| Compound | Case | Theory | Remark | Result |
|---|---|---|---|---|
| an O vacancy near the interface of amorphous HfO2 on amorphous InGa3Zn2O8 | 0.2 Å into the amorphous HfO2 from interface 1, at a site bonded to 2 Hf + 1 In, Fermi level at the VBM of amorphous InGa3Zn2O8, against O2 molecules | DFT-HSE06 | one site in one model; not checked against measurements | ΔEf, charge state 0 4.01 eV |
| Mo(CO)2/Mo(111) | - | rev-vdW-DF2 | this method missed its lab check | formation energy relative to Mo(s), CH4(g), H2O(g) and H2(g) 1.81 eV |
| adsorbed Ru(CH3NC(CH3)NCH2) on Ru(0001) | - | optB88-vdW//rev-vdW-DF2 | the same calculation in rev-vdW-DF2 missed its lab check | formation energy relative to Ru(s), CH4(g), NH3(g) and H2(g) 4.21 eV |
| cyclo[CCCHCHCH] adsorbed on Si-terminated TaSi2(10-12) | - | r2SCAN+rVV10//rev-vdW-DF2 | the same calculation in rev-vdW-DF2 missed its lab check; the surface itself rearranges | formation energy w.r.t. CH4(g) + H2(g) 5.97 eV |
| interstitial N2 in a-InGaZnO4 (cooling rate 3 K/ps) | at a site beside a void where it rests at charge 0 as an N2 molecule, with N bonded to no metal, and N bonded to no metal, Fermi level at the conduction band minimum, against N2 gas | DFT-r2SCAN | a learned potential made the glass; not checked against measurements; without dispersion; one site in one model; includes a lasting rearrangement of the glass | ΔEf (charge 0) 0.67 eV |
| surface-bound CH2NH2 on (210)-oriented HfSi (silicon termination, axial lengths b < c < a) | - | optB88-vdW//rev-vdW-DF2 | the same calculation in rev-vdW-DF2 missed its lab check | ΔEf (vs. CH4(g), NH3(g), H2(g)) 0.48 eV |
| SiHF adsorbed on Ni/Si-terminated NiSi(111) | - | RPBE//rev-vdW-DF2 | the same calculation in rev-vdW-DF2 missed its lab check | ΔEf (vs. HF(g), SiH4(g), H2(g)) -1.46 eV |
| SiH3SiHSiH3 on the Co/Si-terminated (110) surface of CoSi2 | - | RPBE//rev-vdW-DF2 | the same calculation in rev-vdW-DF2 missed its lab check; an adsorbate has partly split; some starts fell apart, so it may be short-lived | formation energy w.r.t. SiH4(g) + H2(g) -1.00 eV |
| star-C4 adsorbed on Si-terminated tetragonal MoSi2(112) | star-C4: three bare carbon atoms around a fourth | rev-vdW-DF2 | this method missed its lab check; the surface itself rearranges | formation energy w.r.t. CH4(g) + H2(g) 7.68 eV |
| interstitial H near the SiO2/GaN(1-100) interface | 5.7 Å into the GaN from interface 1, bonded to 1 Ga + 1 N at charge +1, bonded to 3 Ga at charge -1, Fermi level at the VBM of GaN, against H2 molecules | DFT-HSE06 | one site in one model; not checked against measurements | ΔEf, charge state +1 -0.65 eV; ΔEf, charge state -1 4.89 eV |
| H-occupied O vacancy in amorphous In-Ga oxide with In:Ga = 1:2 | mean over 4 sites with 1 In + 3 Ga around the site, Fermi level at the conduction band minimum, against ½O2 and ½H2 | DFT-HSE06 | a learned potential made the glass; not checked against measurements | ΔEf (charge +1) 3.76 eV |
| CH3CH2C adsorbed on Al-terminated RuAl(100) | - | rev-vdW-DF2 | this method missed its lab check | formation energy w.r.t. CH4(g) + H2(g) 3.22 eV |
| atomic H adsorbed on Rh(111) precovered with 7.9 CH3 per nm² | 1.01 nm² cell | RPBE//rev-vdW-DF2 | the same calculation in rev-vdW-DF2 missed its lab check on clean surfaces; the search may have missed a lower arrangement of the layer | formation energy referenced to gas-phase H2 -0.05 eV; ΔΔE_ads vs. clean surface (positive = weaker binding) 0.32 eV |
| CN adsorbed on the Ir(111) surface precovered with 7.8 × 10^14 CH/cm² | 1.03 nm² cell | r2SCAN+rVV10//rev-vdW-DF2 | the same calculation in rev-vdW-DF2 missed its lab check on clean surfaces | ΔEf (vs. CH4(g), NH3(g), H2(g)) 2.52 eV; ΔΔE_ads vs. clean surface (positive = weaker binding) -0.01 eV |
| chain-C6 adsorbed on Al/Ir-terminated IrAl(110) | chain-C6: a chain of bare carbon atoms | rev-vdW-DF2 | this method missed its lab check | formation energy w.r.t. CH4(g) + H2(g) 11.46 eV |
| Ta(NH)I/ε-TaN(10-11) (N-terminated surface) | - | RPBE//rev-vdW-DF2 | the same calculation in rev-vdW-DF2 missed its lab check | formation energy relative to Ta(s), HI(g), NH3(g) and H2(g) -2.63 eV |
| H_i defect in amorphous In-Ga oxide, cation ratio In:Ga = 1:1 | mean over 9 sites with 1 In + 1 Ga around the hydroxyl's O, Fermi level at the conduction band minimum, against ½H2 | DFT-HSE06 | a learned potential made the glass; not checked against measurements | ΔEf (charge +1) -0.77 eV |
| Cl_i defect in amorphous In-Zn oxide, cation ratio In:Zn = 1:5 | at a site where it rests at charge -1 as a chloride ion, with Cl bonded to Zn at 2.55 Å, In at 2.55 Å, Zn at 2.77 Å, Zn at 2.81 Å, Fermi level at the conduction band minimum, against ½Cl2 | HSE06 (relaxed in HSE06) | a learned potential made the glass; not checked against measurements; one site in one model; includes a lasting rearrangement of the glass | ΔEf (charge -1) -0.87 eV |
| N adsorbed atomically on PtSi(011) with Si termination (axes b < a < c) | - | optB88-vdW//rev-vdW-DF2 | the same calculation in rev-vdW-DF2 missed its lab check; the surface itself rearranges | formation energy w.r.t. NH3(g) + H2(g) 1.38 eV |
| Hf(HI)(NH) on the Hf/N-terminated (100) surface of HfN | - | optB88-vdW//rev-vdW-DF2 | the same calculation in rev-vdW-DF2 missed its lab check; the program warned about an electronic state; some starts fell apart, so it may be short-lived | formation energy relative to Hf(s), HI(g), NH3(g) and H2(g) -1.28 eV |
| Al(C2H5)Cp adsorbed on Al-terminated θ-CuAl2(001) | - | r2SCAN+rVV10//rev-vdW-DF2 | the same calculation in rev-vdW-DF2 missed its lab check; a bond is so stretched that an adsorbate may be little more than its pieces | energy of formation from Al(s), CH4(g) and H2(g) 7.19 eV |
| N on O's site in amorphous In-Ga-Zn oxide (In:Ga:Zn = 1:1:2) | at an O site originally bonded to Ga at 1.79 Å, Ga at 1.85 Å, Zn at 1.94 Å, Fermi level at the conduction band minimum, against ½N2 and ½O2 | DFT-HSE06 | a learned potential made the glass; not checked against measurements, and a related check on crystals missed; a single hole may be bound too weakly; one site in one model | ΔEf (charge 0) 4.65 eV |
| atomic B adsorbate on the Al3Ti(110) surface with Al termination | - | optB88-vdW//rev-vdW-DF2 | the same calculation in rev-vdW-DF2 missed its lab check; the surface itself rearranges | formation energy w.r.t. BH3(g) + H2(g) 0.27 eV |
| SiH2Cl adsorbed on Si-terminated C54-TiSi2(111) | - | optB88-vdW//rev-vdW-DF2 | the same calculation in rev-vdW-DF2 missed its lab check | ΔEf (vs. SiH4(g), HCl(g), H2(g)) -1.35 eV |